(110) surface of molybdenum with a 2×1 superstructure of oxygen in threefold hollows at half-monolayer coverage, surface Mo atom (bonded to H, O and 10 Mo, and to Si of the adsorbate; 1.0 Å below the adsorbate-free surface's top heavy atom; one of 2 alike) beside intact adsorbed Si2H6, coverage 0.89 × 10¹⁴ cm⁻² by r2SCAN ΔSCF on r2SCAN+rVV10 geometries (remark: its lab check passed, but had no case like this; partly dissociated, with a bond stretched by over 18%) => core-level Mo 3d5/2 binding energy (from the Fermi level, calibrated to one measured line) 227.97 eV, core-level Mo 3d5/2 binding-energy shift (relative to the substrate's own line) 0.08 eV, initial-state part of the Mo 3d5/2 shift (relative to the substrate's own line) 0.17 eV, final-state (screening) part of the Mo 3d5/2 shift (relative to the substrate's own line) -0.09 eV